Simulation summary

| crystal | case | theory | remark | lower-bound log₁₀ uptake-rate ratio, TiN(100)/SiO2, at 150 °C | upper bound on log10(r_TiN(100)/r_SiO2) at 150 °C |
|---|---|---|---|---|---|
| adsorbate-free TiN(100) paired with non-crystalline SiO2 bearing 4.1 OH per square nanometre | initial uptake of bis(cyclopentadienyl)ruthenium after the inhibitor acetic acid (100 Pa; a full layer wherever it stays), 10 Pa precursor partial pressure | transition-state theory on optB88-vdW//r²SCAN+rVV10 (no better than guessing on published processes) | r2SCAN+rVV10 missed its lab check on sticking probabilities; first steps on ideal surfaces, not a film's selectivity; one patch of a glass that a learned potential made; the limits are for a further step that takes 1 s or no time; the slab has a lower form; this approach missed its lab check on selectivity; uptake on SiO2 may be too high; uptake on TiN(100) may be too low | -10.7 | -5.4 |